Calculated properties

Formula  System  Method  Remark  Mean length of the stretching bonds [Å]  Cartesian force constant between the bond's two atoms (along the bond) [eV/Å²]  Share of the named motion in the band [%]
(101)-oriented alpha-cristobalite SiO2 with 4.9 surface NH2 sites per nm²  band of the antisymmetric Si-N stretch of NH bonded to two Si (one mode per cell) at the reacting site after the step N-H* + SiMe3(NMe2) → N-SiMe3* + HNMe2, cell area 1.6 nm²  r2SCAN+rVV10  one of several forms of this termination; the product may have lower forms  1.714  20.6  67